First-principles data

HSE06 predicts that substitutional Zn next to interstitial F in diamond cubic Si (charge 0, spin 1/2, about Cs symmetry, nucleus: Si with 4 Si at 2.36 Å, 3.7 Å from the atom with the most spin, mean of 2 alike) (remark: the isotropic part lacks core polarization) has a ²⁹Si Fermi contact term of -13.8 MHz and a b(²⁹Si) (A∥ = a + 2b) of -3.90 MHz.